Simulation summary

SrLaAu3 (#63) by r2SCAN+rVV10 (remark: doubtful: it includes the strain energy of another functional's geometry) -> formation enthalpy -0.8 eV/atom
Hf3Ta3Ir10 (#10) by LDA (remark: doubtful: it includes the strain energy of another functional's geometry) -> formation enthalpy -0.7 eV/atom
ScAgF4 (#14) by PET-MAD-S 1.6+D3(BJ) (machine-learned potential) -> formation enthalpy -3.2 eV/atom
BaCuBiTe3 (#11) by PET-OMat-S+D3(BJ) (machine-learned potential) -> formation enthalpy -0.7 eV/atom
MgHgZn2Se4 (#121) by PET-OMat-S+D3(BJ) (machine-learned potential) -> formation enthalpy -0.7 eV/atom
La4RuCu3 (#25) by PET-OMAD-S (machine-learned potential) (remark: doubtful: it relaxed to a cell whose proportions differ from the given one's by over 8%) -> formation enthalpy -0.2 eV/atom
HfFePtAl (#216) by r2SCAN -> formation enthalpy -0.7 eV/atom
ScPtSn (P-62m) by PBEsol -> formation enthalpy -1.0 eV/atom
SrAg2Zn2 (P4/nmm) by PBEsol -> formation enthalpy -0.2 eV/atom
HfZr3Ni2Ge2Si2 (#8) by r2SCAN -> formation enthalpy -0.9 eV/atom
Ti3Ni4Bi4 (#121) by HSE06 -> formation enthalpy -0.4 eV/atom
Y5AgIn4 (P4/mmm) by BLYP (remark: doubtful: it includes the strain energy of another functional's geometry) -> formation enthalpy -0.4 eV/atom